Formula & Space group & Case & Functional & Result \\
\hline
Hf3ON & Fddd & (012) surface & PBEsol & work function Φ 3.20 eV \\
lithium beryllium fluoride (Li2BeF4) & Cmcm & - & r²SCAN & static dielectric constant ε_0 7.8 \\
Y2Sc4O9 & P63cm & - & r²SCAN & magnetic moment per atom 0.00 μB per atom \\
Ag2CdGeTe4 & I-4 & (110) surface & r2SCAN+rVV10 & surface energy per unit area 0.50 J/m² \\